HISS + transition-state theory with r2SCAN prefactors predicts that H at an interstitial site in amorphous In-Zn oxide (In:Zn = 1:3 at. ratio) (S7 (153-atom structural model)) (remark: a learned potential made the glass; the activation energy is too high, to judge by measurements) has an effective activation energy of defect diffusion, charge state +1, 100 to 400 °C of 1.32 eV and a log10 of the Arrhenius prefactor of the diffusivity in cm²/s for charge +1 between 100 and 400 °C of -0.6.